Computed values

anatase titanium(IV) oxide (I41/amd), point defect Cu_Ti, charge 0, spin 3/2, about C2v symmetry, nucleus: Cu with 6 O at 1.96 to 2.02 Å, part of the defect and with the most spin by PBEsol on HSE06 geometries (remark: transition-metal guests' couplings missed their lab check; a lower, rearranged state exists; much of the isotropic part may be the PAW potential's error; the orbital term is left out, and may be large) -> ⁶³Cu isotropic hyperfine constant -125 MHz
bixbyite diindium trioxide, point defect Cu_In, charge -1, spin 1/2, on the In site with 6 O at a mean 2.19 Å, about C2 symmetry, nucleus: Cu with 4 O at 1.99 to 2.17 Å, part of the defect and with the most spin by hybrid DFT (HSE06) (remark: transition-metal guests' couplings missed their lab check; much of the isotropic part may be the PAW potential's error; the orbital term is left out, and may be large) -> ⁶³Cu isotropic hyperfine constant -307 MHz
beta-Ga2O3 (C2/m), Cu on Ga's site, charge 0, spin 1, on the Ga site with 6 O at a mean 2.00 Å, about Cs symmetry, nucleus: Cu with 6 O at 1.94 to 2.05 Å, part of the defect and with the most spin by PBEsol on HSE06 geometries (remark: transition-metal guests' couplings missed their lab check; much of the isotropic part may be the PAW potential's error; the orbital term is left out, and may be large) -> ⁶³Cu isotropic hyperfine constant -182 MHz
zinc monoxide, Cu_Zn–V_Zn center, charge +1, spin 2, about C1 symmetry, nucleus: Cu with 4 O at 1.82 to 1.94 Å, part of the defect and with the most spin by hybrid DFT (HSE06) (remark: transition-metal guests' couplings missed their lab check; the ground state is unsure; sensitive to the k-mesh; much of the isotropic part may be the PAW potential's error; the orbital term is left out, and may be large) -> ⁶³Cu isotropic hyperfine constant -126 MHz
4H-SiC (P63mc), Cu on Si's site, 4H polytype, charge -1, spin 1, on the hexagonal site of Si, about C3v symmetry, nucleus: Cu with 4 C at 2.00 to 2.03 Å, part of the defect and with the most spin by hybrid DFT (HSE06) (remark: transition-metal guests' couplings missed their lab check; not fully relaxed; much of the isotropic part may be the PAW potential's error; the orbital term is left out, and may be large) -> ⁶³Cu isotropic hyperfine constant -148 MHz
monoclinic hafnium(IV) oxide (P21/c), point defect Cu_Hf, charge 0, spin 1/2, about C1 symmetry, nucleus: Cu with 4 O at 1.81 to 1.89 Å, part of the defect, 3.06 Å from the atom with the most spin by r²SCAN on HSE06 geometries (remark: transition-metal guests' couplings missed their lab check; a lower, rearranged state exists) -> ⁶³Cu isotropic hyperfine constant -2.76 MHz, dipolar ⁶³Cu hyperfine coupling A_dip (A∥ = A_iso + 2A_dip) 2.25 MHz
α-quartz SiO2 (P3221), N on O's site next to interstitial Cu, charge +1, spin 1/2, about C1 symmetry, nucleus: Cu with 1 N at 1.82 Å and 3 O at 1.93 to 2.31 Å, part of the defect and with the most spin by hybrid DFT (HSE06) (remark: transition-metal guests' couplings missed their lab check; much of the isotropic part may be the PAW potential's error; the orbital term is left out, and may be large) -> ⁶³Cu isotropic hyperfine constant 689 MHz
α-aluminum(III) oxide, point defect Cu_i, charge +2, spin 1/2, about Ci symmetry, nucleus: Cu with 6 O at 1.93 to 2.06 Å and 2 Al at 2.25 Å, part of the defect and with the most spin by hybrid DFT (HSE06) (remark: transition-metal guests' couplings missed their lab check; much of the isotropic part may be the PAW potential's error; the orbital term is left out, and may be large) -> ⁶³Cu isotropic hyperfine constant -284 MHz
cubic diamond (carbon), point defect Cu_C, charge -1, spin 1, about C2v symmetry, nucleus: Cu with 8 C at 1.76 to 2.49 Å, part of the defect and with the most spin by r²SCAN on HSE06 geometries (remark: transition-metal guests' couplings missed their lab check; much of the isotropic part may be the PAW potential's error; the orbital term is left out, and may be large) -> ⁶³Cu isotropic hyperfine constant -101 MHz
tetragonal strontium titanium trioxide, point defect Cu_Ti, charge -1, spin 1, about C1 symmetry, nucleus: Cu with 6 O at 1.97 to 2.00 Å, part of the defect and with the most spin by PBEsol on HSE06 geometries (remark: transition-metal guests' couplings missed their lab check; much of the isotropic part may be the PAW potential's error; some of the distortion may be the host's own; the orbital term is left out, and may be large) -> ⁶³Cu isotropic hyperfine constant -173 MHz
monoclinic zirconium(IV) oxide, point defect Cu_Zr, charge +1, spin 1, about C1 symmetry, nucleus: Cu with 4 O at 1.80 to 1.84 Å, part of the defect, 1.84 Å from the atom with the most spin by hybrid DFT (HSE06) (remark: transition-metal guests' couplings missed their lab check; a lower, rearranged state exists) -> ⁶³Cu isotropic hyperfine constant -49.5 MHz, dipolar ⁶³Cu hyperfine coupling A_dip (A∥ = A_iso + 2A_dip) 8.78 MHz
zinc-blende SiGe (F-43m), interstitial Cu, an ordered alloy, charge 0, spin 1/2, about Td symmetry, nucleus: Cu with 4 Si at 2.45 Å and 6 Ge at 2.80 to 2.81 Å, part of the defect and with the most spin by PBEsol on HSE06 geometries (remark: transition-metal guests' couplings missed their lab check; probably depends on the cell's size) -> ⁶³Cu isotropic hyperfine constant 1566 MHz, dipolar ⁶³Cu hyperfine coupling A_dip (A∥ = A_iso + 2A_dip) 0.00 MHz
disilicon dinitride oxide (Cmc21), point defect Cu_Si, charge 0, spin 3/2, about C1 symmetry, nucleus: Cu with 1 O at 1.81 Å and 3 N at 1.87 to 1.89 Å, part of the defect and with the most spin by hybrid DFT (HSE06) (remark: transition-metal guests' couplings missed their lab check; much of the isotropic part may be the PAW potential's error; the orbital term is left out, and may be large) -> ⁶³Cu isotropic hyperfine constant -151 MHz
gallium mononitride, point defect Cu_Ga, charge -1, spin 1/2, about Cs symmetry, nucleus: Cu with 4 N at 1.96 to 2.05 Å, part of the defect and with the most spin by PBEsol on HSE06 geometries (remark: transition-metal guests' couplings missed their lab check; not a gapped ground state in this method; much of the isotropic part may be the PAW potential's error; the orbital term is left out, and may be large) -> ⁶³Cu isotropic hyperfine constant -130 MHz